DFT-r2SCAN gives the yttrium scandium sulfide YSc$_3$S$_6$ (C2/m, monoclinic) a mean Li half-cell voltage on discharge to 0.05 V of 0.46 V, a specific capacity for lithium down to 0.05 V of 644 mAh/g and a volume change on Li uptake down to 0.05 V of 52 %.

DFT-r2SCAN gives the lithium gallium oxide LiGaO$_2$ (P4$_1$2$_1$2, tetragonal) (metal: Li, role: anode) a mean Li half-cell voltage on discharge to 0.05 V of 0.80 V, a specific capacity for lithium down to 0.05 V of 1233 mAh/g and a volume change on Li uptake down to 0.05 V of 110 %.

DFT-r2SCAN predicts that the rubidium chromium sulfide RbCr$_3$S$_5$ (C2/m, monoclinic) has a mean Li half-cell voltage on discharge to 0.05 V of 1.20 V, a specific capacity for lithium down to 0.05 V of 667 mAh/g and a volume change on Li uptake down to 0.05 V of 106 %.

r2SCAN+rVV10 predicts that the uranium vanadium oxide UVO$_5$ (P222$_1$, orthorhombic) has a mean Li half-cell voltage on discharge to 0.05 V of 0.88 V, a specific capacity for lithium down to 0.05 V of 726 mAh/g and a volume change on Li uptake down to 0.05 V of 65 %.

DFT-r2SCAN predicts that the copper protactinium oxide CuPa$_2$O$_6$ (Cmce, orthorhombic) has a mean Li half-cell voltage on discharge to 0.05 V of 0.62 V, a specific capacity for lithium down to 0.05 V of 517 mAh/g and a volume change on Li uptake down to 0.05 V of 86 %.

r2SCAN+rVV10 predicts that LiNbO3-type FeScO3 (R3c) has a mean Li half-cell voltage on discharge to 0.05 V of 1.69 V, a specific capacity for lithium down to 0.05 V of 540 mAh/g and a volume change on Li uptake down to 0.05 V of 41 %.

r2SCAN+rVV10 gives NpO2(CO3) (Imm2) a mean Li half-cell voltage on discharge to 0.05 V of 1.41 V, a specific capacity for lithium down to 0.05 V of 815 mAh/g and a volume change on Li uptake down to 0.05 V of 60 %.

DFT-r2SCAN gives the uranium niobium oxide UNb$_2$O$_7$ (Cmcm, orthorhombic) a mean Li half-cell voltage on discharge to 0.05 V of 0.74 V, a specific capacity for lithium down to 0.05 V of 700 mAh/g and a volume change on Li uptake down to 0.05 V of 72 %.

DFT-r2SCAN gives the protactinium titanium oxide Pa$_2$TiO$_6$ (C2/c, monoclinic) a mean Li half-cell voltage on discharge to 0.05 V of 0.23 V, a specific capacity for lithium down to 0.05 V of 501 mAh/g and a volume change on Li uptake down to 0.05 V of 78 %.

r2SCAN+rVV10 gives Pa2VO6 (P42/mnm) a mean Li half-cell voltage on discharge to 0.05 V of 0.36 V, a specific capacity for lithium down to 0.05 V of 528 mAh/g and a volume change on Li uptake down to 0.05 V of 61 %.

DFT-r2SCAN predicts that PaUO5 (Pmma) (metal: Li, role: anode) has a mean Li half-cell voltage on discharge to 0.05 V of 0.40 V, a specific capacity for lithium down to 0.05 V of 488 mAh/g and a volume change on Li uptake down to 0.05 V of 45 %.

r2SCAN+rVV10 predicts that LaScS3 (Pnma) has a mean Li half-cell voltage on discharge to 0.05 V of 0.48 V, a specific capacity for lithium down to 0.05 V of 383 mAh/g and a volume change on Li uptake down to 0.05 V of 47 %.

DFT-r2SCAN predicts that Li4GeO3(O2) (Pm) (metal: Li, role: anode) has a mean Li half-cell voltage on discharge to 0.05 V of 1.24 V, a specific capacity for lithium down to 0.05 V of 1449 mAh/g and a volume change on Li uptake down to 0.05 V of 134 %.

r2SCAN+rVV10 predicts that LaSc2S4 (Cmcm) has a mean Li half-cell voltage on discharge to 0.05 V of 0.34 V, a specific capacity for lithium down to 0.05 V of 450 mAh/g and a volume change on Li uptake down to 0.05 V of 61 %.

r2SCAN+U gives the calcium manganese oxide Ca$_4$Mn$_3$O$_7$ (R3, rhombohedral) (metal: Li, role: anode) a mean Li half-cell voltage on discharge to 0.05 V of 1.08 V, a specific capacity for lithium down to 0.05 V of 368 mAh/g and a volume change on Li uptake down to 0.05 V of 29 %.

r2SCAN+D4 predicts that patronite VS$_4$ has a mean Li half-cell voltage on discharge to 0.05 V of 1.86 V, a specific capacity for lithium down to 0.05 V of 1197 mAh/g and a volume change on Li uptake down to 0.05 V of 84 %.

r2SCAN+rVV10 predicts that the neptunium titanium oxide NpTiO$_5$ (P222$_1$, orthorhombic) has a mean Li half-cell voltage on discharge to 0.05 V of 0.89 V, a specific capacity for lithium down to 0.05 V of 686 mAh/g and a volume change on Li uptake down to 0.05 V of 60 %.

DFT-r2SCAN gives zircon VGdO$_4$ (metal: Li, role: anode) a mean Li half-cell voltage on discharge to 0.05 V of 0.93 V, a specific capacity for lithium down to 0.05 V of 492 mAh/g and a volume change on Li uptake down to 0.05 V of 36 %.

DFT-r2SCAN gives Mn2Sc7S10 (C2/m) (metal: Li, role: anode) a mean Li half-cell voltage on discharge to 0.05 V of 0.40 V, a specific capacity for lithium down to 0.05 V of 719 mAh/g and a volume change on Li uptake down to 0.05 V of 89 %.

DFT-r2SCAN gives the cesium chromium sulfide CsCr$_5$S$_8$ (C2/m, monoclinic) a mean Li half-cell voltage on discharge to 0.05 V of 1.26 V, a specific capacity for lithium down to 0.05 V of 660 mAh/g and a volume change on Li uptake down to 0.05 V of 105 %.

DFT-r2SCAN predicts that YVO4 (I41/amd) has a mean Li half-cell voltage on discharge to 0.05 V of 0.97 V, a specific capacity for lithium down to 0.05 V of 657 mAh/g and a volume change on Li uptake down to 0.05 V of 38 %.

DFT-r2SCAN gives the lithium vanadium oxide Li$_3$VO$_4$ (I$\bar{4}$2m, tetragonal) (metal: Li, role: anode) a mean Li half-cell voltage on discharge to 0.05 V of 0.67 V, a specific capacity for lithium down to 0.05 V of 987 mAh/g and a volume change on Li uptake down to 0.05 V of 30 %.

r2SCAN+rVV10 gives thiospinel Zr$_2$CuS$_4$ a mean Li half-cell voltage on discharge to 0.05 V of 0.95 V, a specific capacity for lithium down to 0.05 V of 573 mAh/g and a volume change on Li uptake down to 0.05 V of 72 %.

DFT-r2SCAN predicts that the uranium oxide UO$_2$ (Cmce, orthorhombic) has a mean Li half-cell voltage on discharge to 0.05 V of 0.20 V, a specific capacity for lithium down to 0.05 V of 397 mAh/g and a volume change on Li uptake down to 0.05 V of 65 %.

r2SCAN+rVV10 gives the yttrium scandium sulfide YSc$_2$S$_4$ (Cmcm, orthorhombic) a mean Li half-cell voltage on discharge to 0.05 V of 0.35 V, a specific capacity for lithium down to 0.05 V of 524 mAh/g and a volume change on Li uptake down to 0.05 V of 62 %.

r2SCAN+rVV10 gives the scandium uranium sulfide Sc$_7$U$_2$S$_{10}$ (Pm, monoclinic) a mean Li half-cell voltage on discharge to 0.05 V of 0.25 V, a specific capacity for lithium down to 0.05 V of 482 mAh/g and a volume change on Li uptake down to 0.05 V of 84 %.

DFT-r2SCAN predicts that the uranium plutonium oxide UPuO$_4$ (P4/mmm, tetragonal) has a mean Li half-cell voltage on discharge to 0.05 V of 0.23 V, a specific capacity for lithium down to 0.05 V of 393 mAh/g and a volume change on Li uptake down to 0.05 V of 77 %.